Formula  Case  Method  pre-kick Cl-Si surface-attachment bond length [Å]  pre-kick Bader charge of the kicked Cl [e]
H-passivated Si(110) (initially one H per top-layer Si) with HCl added at a coverage of 2.4 nm⁻²  recoil ejection of Cl from the surface, momentum imparted along the outward normal to Cl lying 1.01 Å below the uppermost atom and held to the surface by 1 Cl-Si bond, 1.25 nm² surface cell at 0 K  r2SCAN  2.06  -0.75